[r²SCAN] cubic ZrNi2 (Fd-3m): net magnetization = 0.00 μB/atom